DFT results

Within BEEF-vdW on rescaled rev-vdW-DF2 geometries, N ingress at the Al-terminated (100) face of NiAl (most weakly bound atom of a 10.6 atoms/nm² N adlayer (7 per cell), the rest remaining adsorbed, from its most stable subsurface site within 2.15 Å of the surface to its most stable site at a depth of 2.15–4.3 Å) (remark: not checked against measurements; metastable, as a structure with another adatom moved lies lower; not the effective barrier, as the route passes a lower minimum that would trap the atom) is found to have a transition-state energy relative to the initial state, excluding zero-point energy of 2.99 eV.